Computed values

According to vdW-DF2, tetragonal Ga3Al3AgSr in P4mm, No. 99 has a calculated E_gap of 0.00 eV.
According to DFT (LDA), cubic HfY3O in Pm-3m, No. 221 has a calculated E_gap of 0.00 eV.
According to vdW-DF-cx, Ca2WSeO8 in P2/c (+2.25% uniaxial strain along [100]) has a calculated E_gap of 3.85 eV.
According to TASK, hexagonal AuHf4AsO2 in P-6m2, No. 187 has a calculated E_gap of 0.00 eV.
At the WC level, hexagonal RhScGe in P-62m, No. 189 (uniaxial [11-20] strain of +1.6%) shows a calculated E_gap of 0.00 eV.
At the DD-r2SCANH level, orthorhombic ZnHgMgTe3 in Imm2, No. 44 (strained +3.6% in shear between [010] and [001]) shows a calculated E_gap of 1.53 eV.
At the hybrid DFT (HSE06) level, trigonal Cu2TeSe6 in P-31m, No. 162 (in the unit cell of Pd2TeSe6) shows a calculated E_gap of 0.00 eV.
At the hybrid DFT (HSE06) level, K2NiF4-type Ca2GeO4 in I4/mmm, No. 139 (ε_biax = -1.5% in the (001) plane) shows a calculated E_gap of 5.32 eV.
According to hybrid DFT (HSE06), monoclinic Al3In2Sc2N7 in Cm, No. 8 has a calculated E_gap of 3.04 eV.
At the TASK level, Pd3Au3In2 in Pmmm (-1.5% uniaxial strain along [001], other dimensions held) shows a calculated E_gap of 0.00 eV.
According to DFT (r2SCAN), orthorhombic GaNb3N in Cmcm, No. 63 ((001) in-plane biaxial strain of +1.6%, no out-of-plane cell relaxation) has a calculated E_gap of 0.00 eV.
At the LAK level, tetragonal Sn4AgPd3Ca2 in P-4m2, No. 115 (in the unit cell of Ca2Pd3AgGa4) shows a calculated E_gap of 0.00 eV.